Compound, Functional, Shortest bond from adsorbate Sc to surface Al [Å], Shortest bond from adsorbate Sc to surface Sc [Å], Shortest bond from adsorbate C to surface Al [Å], Shortest bond from adsorbate C to surface Sc [Å], Shortest bond from adsorbate N to surface Sc [Å], Longest C-H bond length within the adsorbate [Å]
Sc(CH3NCH2)* on Al/Sc-terminated Al3Sc(111), rev-vdW-DF2, 2.70, 3.22, 2.21, 2.51, 2.23, 1.11